* Mo (molybdenum) [Im-3m], random substitution of molybdenum by phosphorus, defect-to-lattice-site ratio 12.0:100: DFT (PBEsol) N(EF) 0.62 states/(eV atom)
* bare W(110), reaction Hf(OiPr)4 → Hf(OiPr)3* + OiPr* (Hf(OiPr)4 = tetraisopropoxohafnium) at a full inhibitor layer of acetylacetone (enol) (bound by Hacac → C5H7O2* + ½ H2; 2.7 per nm²), less one molecule per cell,, 1.48 nm² cell, gas at 10 Pa: transition-state theory on rev-vdW-DF2//r2SCAN+rVV10 (remark: not checked against measurements; a higher saddle may lie on the way; from a constrained structure, not a true saddle; the product can fall back, so it assumes a further step that takes 1 s; with estimated vibrations) log10 of the net rate per site in s⁻¹ at 150 °C, for this reaction in the absence of competing ones -6.0, log10 of the net rate per site in s⁻¹ at 250 °C, for this reaction in the absence of competing ones -8.5, log10 of the net rate per site in s⁻¹ at 350 °C, for this reaction in the absence of competing ones -10.1